DFT results

crystal	symmetry	case	theory	remark	isotropic ²⁷Al HFCC [MHz]	axial hyperfine coupling constant b of ²⁷Al with A∥ = a + 2b [MHz]
alpha-Al₂O₃	-	Al-site Fe (FeAl), charge 0, spin 5/2, about C3 symmetry, nucleus: Al with 6 O at 1.84 to 1.97 Å, 3.22 Å from the atom with the most spin, mean of 3 alike	PBEsol on HSE06 geometries	the isotropic part lacks core polarization	1.45	0.66
wurtzite AlN	-	N-site O (ON), charge 0, spin 1/2, about Cs symmetry, nucleus: Al with 4 N at 1.87 to 1.91 Å, 3.11 Å from the atom with the most spin, mean of 2 alike	DFT-HSE06	this charge is never the stable one; the isotropic part lacks core polarization	29.8	1.32
α-quartz SiO2	P3221	Al on Si's site next to As on Si's site, charge +1, spin 1/2, about C1 symmetry, nucleus: Al with 4 O at 1.68 to 1.81 Å, part of the defect, 1.81 Å from the atom with the most spin	DFT-HSE06	HSE06, which gave the structure, may spread the hole too far; the isotropic part lacks core polarization	-26.3	0.82